{"compound": "uncharged 180° DW, NbOI2-type monolayer TiOCl2", "system": "started between two chains, two walls per 4 cells", "method": "DFT (LDA)", "remark": "not checked against measurements; the wall may be at a saddle, and functionals differ widely", "wall energy (negative if stripes are preferred) [meV/Å]": 0.27, "wall width (from the steepest gradient between rows) [Å]": 3.4, "peak polar displacement between the walls as a share of the uniform layer's": 1}